Computed values

formula, symmetry, system, functional, remark, total spin magnetic moment of the cell [μ_B], largest on-site spin moment [μ_B]
Bi2O2Te, I4/mmm, "Co substituting for Bi, 1 in 10", HISS, -, 3.777, 2.650
Hf3Fe2In, P4/mmm, "neutral Hf interstitial, 24-atom cell", r2SCAN meta-GGA, doubtful, 3.607, 1.140